Within rev-vdW-DF2, AlH2(N(CH3)3) adsorption on Al/Co-terminated CoAl(110) is found to have a shortest Al–Co bond length between adsorbate and surface of 2.23 Å, a shortest adsorbate-surface Al-Al bond length of 2.68 Å, a shortest H–Co bond length between adsorbate and surface of 1.55 Å, an Al–N bond distance in the adsorbate of 2.00 Å, a C–N bond distance in the adsorbate of 1.49 Å and a longest intra-adsorbate Al-H bond length of 1.95 Å.